Simulation summary

We ran DFT-HSE06 on α-PbO2-type MgF2 and found that its calculated Eg is 9.7 eV. When MgF2 (P42/mnm) is measured, the optical gap is 11.8 eV (single crystal, approximate one-photon absorption edge).
When WMoTeSeS2 (space group P3m1) is calculated with r²SCAN+rVV10, the imaginary dielectric function ε2 (interband only) at 3 eV is 14 and the imaginary dielectric function ε2 (interband only) at 5 eV is 13.
When hexagonal Ce2PdPtP2 (cerium palladium platinum phosphide) (space group P-6m2) is calculated with DFT-r2SCAN, the calculated Eg is 0.0 eV.
When monoclinic CaNiF4 (calcium nickel fluoride) (space group C2/c) is calculated with r²SCAN+U, the formation energy from the elements is -3.2 eV/atom.